Simulation summary

Within r2SCAN+rVV10, TbTe(100)/Lu2Ti2O7(100) is found to have a shortest distance across the interface of 2.00 Å and a dipole potential step across the interface of -2.26 eV.
Within r2SCAN+rVV10, a film of Pt(111) on Li3PO4(110) (lithiophosphate type) (remark: this method failed a lab check: a work of adhesion's change between two substrates) is found to have a separation work of 0.660 J m⁻², a min(W_sep, 2γ_metal) of 0.662 J m⁻² and a contact angle θ of 133 degrees.